First-principles data

[mBEEF] FePt4Ni4(100) surface [I4/mmm], slab thickness = 7.8 Å: density of states within about 0.2 eV of the Fermi energy = 0.585 states/eV per atom, spin polarization near the Fermi level = -27.32 %, largest atomic spin magnetic moment = 3.263 Bohr magnetons
[DFT-PBEsol] TiNb [P4/nmm]: density of states within about 0.2 eV of the Fermi energy = 1.669 states/eV per atom, mean magnitude of the group velocity on the Fermi surface = 3.272 10⁵ m/s
[DFT (LDA)] Ir4Ni(10-11) surface [R-3m], slab thickness = 9.3 Å: density of states within about 0.2 eV of the Fermi energy = 1.447 states/eV per atom
[DFT (LDA)] L12 AuCu3 [Pm-3m], (311) surface, 6.7 Å film: density of states within about 0.2 eV of the Fermi energy = 0.263 states/eV per atom
[DFT-HSE06] Sc4C2F(11-20) surface [R-3m], slab thickness = 4.9 Å: density of states within about 0.2 eV of the Fermi energy = 0.329 states/eV per atom
[optB86b-vdW] Mg4CuGa(001) surface [C2/c], slab thickness = 9.5 Å: density of states within about 0.2 eV of the Fermi energy = 0.429 states/eV per atom
[DFT-PBEsol] Fe3Al2Ge(10-10) surface [P63/mmc], slab thickness = 4.2 Å: density of states within about 0.2 eV of the Fermi energy = 1.083 states/eV per atom, spin polarization near the Fermi level = -53.87 %, largest atomic spin magnetic moment = 2.493 Bohr magnetons
[vdW-DF-C09] Ag3Al7 [C2/m]: density of states within about 0.2 eV of the Fermi energy = 0.318 states/eV per atom